Simulation summary

## alpha-quartz silica (P3₂21, trigonal), defect pair of Mg replacing Si and F replacing O (Mg_Si–F_O), charge 0, spin 1/2, about C1 symmetry, nucleus: O with 2 Si at 1.60 to 1.63 Å, 2.54 Å from the atom with the most spin
r2SCAN on HSE06 geometries results
remark: HSE06, which gave the structure, may spread the hole too far; in a test radical the isotropic part was over 25% off the all-electron value
Fermi contact hyperfine coupling a_iso of ¹⁷O: -4.03 MHz
A_dip(¹⁷O) (A∥ = A_iso + 2A_dip): -9.62 MHz